When a (111)-oriented film of Sn3Pr (about 8 Å thick, with indium in place of the outermost tin) is calculated with PBEsol, the spin polarization ratio near the Fermi energy is 62.24 % and the largest atomic spin magnetic moment is 2.182 Bohr magnetons.
We ran HSE06 on Co_Pt in PtRh7 (space group Fm-3m, No. 225) (substituted fraction x = 1/4) (remark: doubtful: the run may have ended in a false, metastable or unconverged electronic or spin state) and found that its spin polarization ratio near the Fermi energy is 2.42 % and its total magnetic moment per cell is 1.461 Bohr magnetons.
When a two-dimensional crystal of TaFeTe3 (space group P21/m, No. 11) (thickness 1 layer) is calculated with HSE06+D3(BJ) (remark: doubtful), the spin polarization ratio near the Fermi energy is -43.80 %.
We ran HSE06 on P_C (next to 3 V and 3 Zr) in In2VZr3C2 (space group P3m1, No. 156) (substituted fraction x = 1/8) and found that its spin polarization ratio near the Fermi energy is -0.01 % and its largest atomic spin magnetic moment is 1.703 Bohr magnetons.
We ran PBEsol on the Eu2PBr (10-10) surface (space group R-3m, No. 166) (3.6 Å thin film) and found that its spin polarization ratio near the Fermi energy is 94.76 % and its largest atomic spin magnetic moment is 6.889 Bohr magnetons.
We ran r2SCAN+rVV10 on Se_Te (next to 2 Mo and 1 V) in ordered VW0.5Mo0.5Te4 (space group Pmm2, No. 25) (substituted fraction x = 1/16) (remark: doubtful: the average over energy may be far from the value at the Fermi level itself, and can even change the other way) and found that its spin polarization ratio near the Fermi energy is -23.62 %.
We ran r2SCAN on the ReNaF6 (001) surface (space group Fm-3m, No. 225) (4.2 Å thin film) and found that its spin polarization ratio near the Fermi energy is 100 % and its largest atomic spin magnetic moment is 1.106 Bohr magnetons.
When Zn_Mg (site 1 of 2) in ordered MgW0.5Mo0.5O3 (space group R3, No. 146) (substituted fraction x = 1/8) is calculated with r2SCAN, the spin polarization ratio near the Fermi energy is -81.55 %, the total magnetic moment per cell is 8 Bohr magnetons and the largest atomic spin magnetic moment is 1.735 Bohr magnetons.